{"formula": "C dangling bond (backed by three Si, a C adatom on the hollow site) near the interface of SiO2 on the polar faces of 4H-SiC (model 4)", "case": "0.4 Å deep in amorphous SiO₂ measured from interface 1, SiO₂ on the (0001) Si face of 4H-SiC", "xc": "TASK", "remark": "one site in one model; shallow levels aren't counted", "stable charge state q at EF = EV (4H-SiC) [e]": 0.00, "stable charge state at the CBM of 4H-SiC [e]": -1}